DFT results

| formula | symmetry | case | method | remark | result |
|---|---|---|---|---|---|
| Ni3Co4FeB4 | Amm2, #38 | Ga incorporated on the Ni sublattice (Ga(Ni)) (next to 4 B, 6 Co, 1 Fe and 4 Ni), 1-in-9 replacement | DFT (PBEsol) | doubtful | cell length a 7.030 Å; length of lattice vector b 4.173 Å; cell length c 6.981 Å; avg. dopant–NN distance (15 neighbors) 2.479 Å; lattice volume change on a per-atom basis 0.875 % |
| TiGeO4 | I4_1md, #109 | neutral vacant Ge site (Va(Ge)), 48 atoms per supercell | DFT (PBEsol) | doubtful: the moment doesn't fit the electron count, so bands are partly filled on this k-mesh | cell spin magnetic moment 2.325 μB; largest atomic spin magnetic moment 0.338 μB |
| Cu5AgNi2(110) surface | Pmm2, #25 | film thickness 10.4 Å | hybrid DFT (HSE06) | - | work function φ 4.62 eV |
| Sc6P2As3Sb | C2/m, #12 | - | DFT (LDA) | - | density of states within about 0.4 eV of the Fermi energy 0.176 states/eV per atom |
| CaBaLi2P2(11-20) surface | P-3m1, #164 | film thickness 4.4 Å | hybrid DFT (HSE06) | - | E_vac − E_CBM 2.05 eV |
| ScK2CsP2O8 | P-3m1, #164 | Sr incorporated on the K sublattice (Sr(K)), 1-in-4 replacement | hybrid DFT (HSE06) | doubtful: the moment doesn't fit the electron count, so bands are partly filled on this k-mesh | computed largest E_g near the Fermi energy 5.551 eV; computed E_LUMO − E_HOMO 0.000 eV; cell spin magnetic moment 0.799 μB; largest atomic spin magnetic moment 0.433 μB |
| LiCr2IO6 | R3 | - | DFT (r2SCAN) | - | computed bandgap 1.62 eV |
| HgMgGe2As4 | C2, #5 | - | GAM | - | volume 27.0 Å3/atom |
| RuV3 | Cmcm, #63 | - | hybrid DFT (HSE06) | - | density of states within about 0.4 eV of the Fermi energy 0.467 states/eV per atom |
| LaAlGe2 | Cmcm | (001) surface, 9.4 Å film | BEEF-vdW | doubtful: it includes the strain energy of another functional's geometry | surface energy γ 0.52 J m-2 |
| BaSrIr4CuSb3 | I212121 | - | DFT (r2SCAN) | - | mean bond length at the Ba site for 16-fold coordination 3.469 Å |
| Fe2O3 | - | film with its surfaces parallel to the (100) planes, about 10 Å thick, with aluminum in place of the outermost iron | DFT (PBEsol) | - | density of states within about 0.2 eV of the Fermi energy 0.604 states/eV per atom; DOS spin polarization near E_F -99.47 %; largest atomic spin magnetic moment 0.945 μB |
| PdTi2Si2 | P4/mbm, #127 | - | MACE-MPA-0 (machine-learned potential) | - | formation enthalpy -0.76 eV/atom |
| Ni3Ca5SrSi9 | Amm2, #38 | - | DFT (PBEsol) | - | density of states within about 0.4 eV of the Fermi energy 0.373 states/eV per atom; mixing energy relative to Ca2NiSi3 and Sr2NiSi3 in the P-62m structure 13.23 meV atom⁻¹ |
| Co4RhNb | F-43m, #216 | neutral H interstitial (H(i)), relative to the pure elements, supercell of 24 atoms | rev-vdW-DF2 | doubtful: it includes the strain energy of another functional's geometry | formation energy 0.36 eV |
| LiNaKRbTe2 | Pmm2, #25 | - | DFT (r2SCAN) | doubtful | hole effective mass (harmonic mean over directions) 1.024 m0 |
| Nb3TaC2(100) surface | Pmn2_1, #31 | film thickness 9.2 Å | DFT (r2SCAN) | - | work function φ 3.36 eV |
| Al4PtRu3(11-20) surface | R-3m, #166 | film thickness 10.5 Å | r2SCAN+SOC | - | computed bandgap 0.00 eV |
| ZrNi2Ga | - | (110) film, about 8 Å thick | HSE03 | - | computed bandgap 0.00 eV |
| Al8N2P4SbAs | Fmm2, #42 | - | DFT (r2SCAN) | - | mean bond length at the As site for 4-fold coordination 2.412 Å |
| Ta4Ba3O12 | Im-3m, #229 | - | DFT (r2SCAN) | - | formation enthalpy -3.21 eV/atom |
| Nb2LaRb2O7Cl | P4/mmm, #123 | - | r2SCAN-L | - | computed largest E_g near the Fermi energy 1.772 eV; computed E_LUMO − E_HOMO 1.772 eV |
| SnSrF6(001) surface | Fm-3m, #225 | film thickness 17.5 Å | DFT (PBEsol) | - | E_vac − E_CBM 4.03 eV |
| Zr3C(11-20) surface | R-3m, #166 | film thickness 8.1 Å | DFT (PBEsol) | - | density of states within about 0.2 eV of the Fermi energy 1.033 states/eV per atom |